Computed values

rhombohedral lanthanum manganese phosphide LaMnP₂ in No. 166; r²SCAN; volume per atom 20.5 A^3/atom
TaRhNi2 in P4/mmm; r2SCAN+rVV10; volume per atom 12.7 A^3/atom
rhombohedral intermetallic SrMgPd₄Sn₂ in No. 166; SevenNet-l3i5 (machine-learned potential); volume per atom 20.6 A^3/atom
trigonal intermetallic CoCu₃Al₆ in No. 156, uniaxial strain ∥ [11̄00]: -0.5%; r²SCAN; volume per atom 14.1 A^3/atom